Co7Rh (space group Imm2) by r2SCAN meta-GGA => formation energy 0.01 eV per atom
H2CdF4 (space group C2/m), constrained to the H2HgF4 lattice by PBEsol+D3 => calculated band gap 3.97 eV